At the DFT-r2SCAN level, Al3Ti [I4/mmm, No. 139] shows a λ⟨ω²⟩ of 158 meV² and an ω_log (r2SCAN, with any SOC correction) of 30.5 meV.
At the DFT-r2SCAN level, AlRh4Sc3 [R-3m, No. 166] shows a λ⟨ω²⟩ of 40 meV² and an ω_log (r2SCAN, with any SOC correction) of 18.8 meV.